{"compound": "AcH3", "space_group": "#225", "method": "r²SCAN", "remark": "or more", "holes' least distance to the next band, among the states near their edge [eV]": 3.00, "holes' distance to the next band at their edge [eV]": 3.00}
{"compound": "Ba3Y2O6", "space_group": "#139", "method": "r²SCAN", "holes' least distance to the next band, among the states near their edge [eV]": 0.04, "hole mass in the lightest direction [mₑ]": 1.14, "distance from the holes' edge to the other spin's [eV]": 0.00, "holes' distance to the next band at their edge [eV]": 0.11}